DFT results

PBEsol on HSE06 geometries run on 4H-SiC in P63mc, interstitial Fe, 4H polytype, charge -1, spin 1/2, about C1 symmetry, nucleus: C with 4 Si at 1.80 to 2.03 Å and 1 Fe at 1.98 Å, 1.98 Å from the atom with the most spin finished: carbon-13 contact hyperfine coupling = -1.46 MHz, b(¹³C) (where A∥ = a + 2b) = 6.06 MHz, Voronoi spin population of the atom = 0.070 electrons